DFT results

When triclinic ordered Cd0.2Hg0.8Se0.6S0.4 (No. 1) is calculated with PET-OMAD-S (machine-learned potential), the formation energy is -0.27 eV/atom.
When trigonal Ba3FeTaNbO9 (No. 156) is calculated with DFT-HSE06, the formation energy is -2.90 eV/atom.